Simulation summary

compound, functional, remark, result
YPtSb(110) [F4̄3m]/MnF₂(100) [P4₂/mnm], r²SCAN+rVV10 with HSE06 band edges, -, VBO (film − the substrate) 2.64 eV; CBO (film − the substrate) -1.54 eV
BN(0001) [P6₃/mmc] covered by NbAs₂(101̄) [C2/m], r²SCAN+rVV10, this method failed a lab check: work of separation, separation work 0.31 J/m2
monolayer WS₂/TaS₂, r²SCAN+rVV10 with HSE06 band edges, "this method failed a lab check: a barrier's change between two contacts, against spectra", Schottky barrier Φ_n 1.977 eV; Schottky barrier Φ_p 0.089 eV
interface between ScPd₂Ga and CdS(0001), r2SCAN, -, interfacial energy -1.23 J/m2
"crystalline Ta₃Ti on an a-ZrO₂ substrate, with 7 O/nm² at the interface", r2SCAN, a learned potential made the glass; this method failed its lab check, "Φ_m,eff 3.733 eV"
HfSiO₄(101) [I4₁/amd] covered by InI(111) [Cmcm], r²SCAN+rVV10, -, separation work 0.98 J/m2; d_min (film–substrate) 2.33 Å; interface dipole potential step ΔV 0.93 eV
"crystalline Nb₃W on an a-ZrO₂ substrate, with 4.5 O/nm² at the interface", r2SCAN, a learned potential made the glass; this method failed its lab check, "Φ_m,eff 3.778 eV"
HfZrO₄(110) [P1̄] [baddeleyite (110)]/MnO₂(100) [P4₂/mnm], r²SCAN+rVV10 with HSE06 band edges, -, VBO (film − the substrate) 0.28 eV; CBO (film − the substrate) 3.87 eV